DFT results

At the r²SCAN level, Ir6Sn5B2 (P-62m, #189) shows a mass per unit volume of 13.69 g/cc, an energy relative to competing phases of -3 meV atom⁻¹, a cohesive energy of the solid of 5.80 eV atom⁻¹ and a total density of states (TDOS) at EF of 0.19 per eV per atom. According to r²SCAN, SrIrIn2 (Cmcm) has a mass per unit volume of 8.72 g/cc, an energy relative to competing phases of -25 meV atom⁻¹, a cohesive energy of the solid of 3.95 eV atom⁻¹ and a total density of states (TDOS) at EF of 0.48 per eV per atom. According to r²SCAN, SrBe2N2 (I4/mcm) has a mass per unit volume of 3.75 g/cc, an energy relative to competing phases of -122 meV atom⁻¹ and a cohesive energy of the solid of 5.02 eV atom⁻¹. At the r²SCAN level, LaZr5N4 (C2/m) shows a mass per unit volume of 6.78 g/cc, an energy relative to competing phases of 186 meV atom⁻¹, a cohesive energy of the solid of 6.55 eV atom⁻¹ and a total density of states (TDOS) at EF of 0.36 per eV per atom. According to r²SCAN, PtPb2 (I4/mcm, #140) has a mass per unit volume of 14.15 g/cc, an energy relative to competing phases of 61 meV atom⁻¹, a cohesive energy of the solid of 3.94 eV atom⁻¹ and a total density of states (TDOS) at EF of 0.48 per eV per atom. At the r²SCAN level, NdCu3S3 (P-31m, #162) shows a mass per unit volume of 5.59 g/cc and an energy relative to competing phases of 21 meV atom⁻¹. According to r²SCAN, Y2O2(SeO3) (P21/c) has a mass per unit volume of 4.35 g/cc, an energy relative to competing phases of 11 meV atom⁻¹ and a cohesive energy of the solid of 5.91 eV atom⁻¹. According to r2SCAN+rVV10, Mg2Zn3SeS4 (I-4m2, #119) has a mass per unit volume of 3.55 g/cc, an energy relative to competing phases of 53 meV atom⁻¹ and a cohesive energy of the solid of 3.55 eV atom⁻¹. According to r²SCAN, Mg3Al4Rh(HPO4)4(PO4)4·8H2O (P1) has a mass per unit volume of 2.61 g/cc, an energy relative to competing phases of 26 meV atom⁻¹ and a cohesive energy of the solid of 4.83 eV atom⁻¹. At the r²SCAN level, CaNiIn4 (Cmcm, #63) shows a mass per unit volume of 6.90 g/cc, an energy relative to competing phases of 14 meV atom⁻¹, a cohesive energy of the solid of 3.10 eV atom⁻¹ and a total density of states (TDOS) at EF of 0.33 per eV per atom. At the r2SCAN+rVV10 level, NaNbS2 (P63/mmc, #194) shows a mass per unit volume of 4.23 g/cc, an energy relative to competing phases of -61 meV atom⁻¹ and a cohesive energy of the solid of 4.96 eV atom⁻¹. At the r2SCAN+rVV10 level, Ba2GeAs2 (P21/c, #14) shows a mass per unit volume of 5.29 g/cc, an energy relative to competing phases of -23 meV atom⁻¹ and a cohesive energy of the solid of 4.04 eV atom⁻¹. At the r2SCAN+rVV10 level, Sc3TiN4 (Cmmm, #65) shows a mass per unit volume of 4.62 g/cc, an energy relative to competing phases of 3 meV atom⁻¹, a cohesive energy of the solid of 6.79 eV atom⁻¹ and a total density of states (TDOS) at EF of 0.17 per eV per atom. According to r2SCAN+rVV10, Cs2Pd2Cd (R-3m, #166) has a mass per unit volume of 4.80 g/cc, an energy relative to competing phases of 43 meV atom⁻¹, a cohesive energy of the solid of 2.54 eV atom⁻¹ and a total density of states (TDOS) at EF of 0.35 per eV per atom. According to r²SCAN, NiCu3Al6 (P3m1) has a mass per unit volume of 4.79 g/cc, an energy relative to competing phases of 12 meV atom⁻¹, a cohesive energy of the solid of 4.12 eV atom⁻¹ and a total density of states (TDOS) at EF of 0.26 per eV per atom. According to r²SCAN, Ga3Ti9N6H (P-31m, #162) (no spin) has a mass per unit volume of 5.64 g/cc, a cohesive energy of the solid of 5.73 eV atom⁻¹ and a total density of states (TDOS) at EF of 0.43 per eV per atom.